DFT results

Within r²SCAN, the (101) surface of Fe2B [I4/mcm] (6.4 Å film) is found to have an electron work function of 4.17 eV. Experimentally, Fe2B (I4/mcm) has a work function of 3.3 eV.

A neutral Te vacancy (6-fold site) in a sheet of Sb4S3Te3 (20-atom cell) was studied in r²SCAN+D3(BJ), where its electron affinity equals 4.55 eV.

Within r²SCAN, a (100) slab of tetragonal Cu2 Pb1 S4 Zn1 [I-4, #82] (13.9 Å film) is found to have a DOS near EF (about ±0.2 eV) of 0.634 states/eV per atom.

A 2D form of Se1 Te5 W3 was studied in GGA-PBEsol (remark: doubtful: the cell and its end members may not have kept one structure), where its mixing energy relative to isostructural WTe₂ and WSe₂ sheets equals 7.253 meV/atom.

Within rev-vdW-DF2, rhombohedral Bi1 Ge1 Sb1 Te4 [R3m, #160] is found to have a cell volume per atom of 31.8 Å^3/atom.

A (101) slab of tetragonal P4 Ta1 [P4/mmm, #123] (10.8 Å film) was studied in LDA (VWN), where its DOS near EF (about ±0.2 eV) equals 0.455 states/eV per atom.

Within r²SCAN, S incorporated on the N sublattice (SN) (3-fold site) in orthorhombic B2 Ga1 N3 [Imm2, #44] (1 in 15) is found to have a substitution energy E_sub of 4.75 eV.

A 2D form of monoclinic Pd1 S6 Ta2 [C2/m, #12] (2 layers) was studied in LDA, where its DOS near EF (about ±0.2 eV) equals 0.145 states/eV per atom.

A 2D form of monoclinic As4 I3 P3 [Cm, #8] (2 layers) was studied in HSEsol (remark: doubtful: the step to a band edge, which was taken from another method's bands, may not hold here), where its electron affinity equals 5.48 eV.

The (11-20) surface of InGaAlAs3 [P3m1] (6.2 Å film) was studied in GGA-PBE, where its calculated direct gap Eg,dir equals 0.596 eV.

Within PBE+D3(BJ), bulk Janus 3R-MoSSe is found to have a ΔHf of -0.85 eV/atom.

trigonal Ag1 Cu1 In1 Pd1 [P3m1, #156] was studied in PW91, where its calculated bandgap equals 0.00 eV.

Within LDA, a neutral As vacancy in zinc-blende GaAs [F-43m] (32-atom cell) (remark: doubtful) is found to have a net spin magnetization integrated over the cell of 0.001 μ_B and a maximum local spin moment of 0.000 μ_B.

Within r²SCAN, a (100) slab of orthorhombic B1 Co3 [Pnma, #62] (7.6 Å film) (remark: doubtful: it includes the strain energy of another functional's geometry) is found to have a surface energy per unit area of 2.89 J/m2.

hexagonal Cl1 Mg2 P1 [P-6m2, #187] was studied in GLLB-SC, where its calculated direct gap Eg,dir equals 3.442 eV.

orthorhombic CaCl₂ [Pnnm, #58] was studied in GGA-PBEsol, where its Γ-point frequency of the computational cell's topmost phonon branch equals 248.5 cm-1.

Within GGA-PBEsol, the (11-20) surface of InGaPSb [P3m1] (4.2 Å film) is found to have a surface energy per unit area of 0.46 J/m2.

Within rev-vdW-DF2, a 2D form of monoclinic Cr1 Pt3 Se8 [P2/m, #10] (1 layer) is found to have a mean nearest-neighbour distance of 2.515 angstrom, a vertical distance between the top and bottom atoms of 2.911 angstrom, an a-axis lattice constant of 3.662 angstrom and a b lattice parameter of 12.45 angstrom.

A (0001) slab of alpha-quartz GeO₂ [P3₂21, #154] (9.6 Å film) was studied in GGA-PBEsol, where its E_vac − E_VBM equals 8.28 eV.

A neutral Ge-on-Te antisite defect (GeTe) (next to 3 Bi and 3 Ge) in a sheet of Bi1 Ge1 Sc1 Te4 (28-atom cell, from the pure elements) was studied in LAK (remark: doubtful: it includes the strain energy of another functional's geometry), where its defect formation energy equals 1.84 eV.

NiAl₂O₄ spinel was studied in r²SCAN (remark: doubtful), where its DOS near EF (about ±0.4 eV) equals 0.416 states/eV per atom and its spin polarisation near the Fermi level equals -100 %.

Within HSE06@PBE, a 2D form of Al2 Se1 Te1 (remark: doubtful) is found to have an electron affinity of 3.38 eV.

Within SevenNet-0 (machine-learned potential), Al substituting for Be in BeCo [Pm-3m] (1 in 16) is found to have a substitution energy E_sub of -0.33 eV.

A 2D form of monoclinic Mo2 S5 Se3 W2 [Cm, #8] (2 layers) was studied in LDA (remark: doubtful), where its electron affinity equals 4.09 eV.

Within AM05, a (001) surface slab of Co1 Fe1 (about 8 Å thick ({110} on the underlying cubic axes)) is found to have an electron work function of 4.64 eV.

Within GGA-PBE, a neutral Ga vacancy in spinel ZnGa2O4 [Fd-3m] (28-atom cell) is found to have an average outward relaxation of the first-neighbor shell around the defect of 0.184 angstrom and a maximum atomic displacement in the host lattice of 0.202 angstrom.

Within r²SCAN+rVV10, a 2D form of monoclinic Se4 Sn1 Ti1 [P2₁/m, #11] (1 layer) is found to have a calculated bandgap of 0.41 eV.

A sheet of monoclinic InSe [C2/m] (2 layers) was studied in PBE+D3(BJ), where its mean nearest-neighbour distance equals 2.676 angstrom, its vertical distance between the top and bottom atoms equals 7.953 angstrom and its mean interlayer distance equals 4.645 angstrom.

A (100) slab of monoclinic Ge1 Si3 Zr2 [C2, #5] (9.0 Å film) was studied in LDA, where its electron work function equals 4.28 eV.

Within r²SCAN+SOC, the (11-20) surface of PdPtSbI [P3m1] (8.5 Å film) is found to have an electron work function of 4.68 eV.

Within rev-vdW-DF2, monoclinic Bi2 S3 Sb2 Se2 Te1 [Pm, #6] is found to have a cell volume per atom of 27.5 Å^3/atom.

A (010) slab of orthorhombic Co1 F4 Na1 [Cmmm, #65] (3.6 Å film) was studied in GGA-PBEsol, where its magnetic moment per atom equals 0.67 μB/atom.